{"formula": "gaseous GaO", "case": "name: gallium monoxide", "xc": "ωB97X-D3(BJ)", "Ga–O distance [angstrom]": 1.711}
{"formula": "second transition state in the aqueous cleavage of the Ga-O bond of GaF2(H2O)-OGa(OH)2(H2O) (a cluster model of Ga2O3) by H2O2 (keeping its O-O bond)", "case": "3 further explicit waters, etchant at 1 mol/L, a path on which the metal first binds the new group; at this point: Ga-O breaks", "xc": "B3LYP-D4/C-PCM", "Ga–O(leaving group) distance [angstrom]": 3.126, "imaginary frequency magnitude [cm⁻¹]": 48}